Calculated properties

compound & system & theory & hydrogen–nitrogen distance for the bond that the reaction forms [angstrom] & Mayer bond order of the new H–N bond made by the reaction \\
\hline
the transition state of the gas-phase protolysis Ru(Me-amd)2(CO)2 + HCl → Ru(Me-amd)Cl(CO)2 + HMe-amd & singlet path, step 2 of 2; HMe-amd: N,N'-dimethylacetamidine, Me-amd: N,N'-dimethylacetamidinate & ωB97X-D3(BJ) & 1.07 & 0.73 \\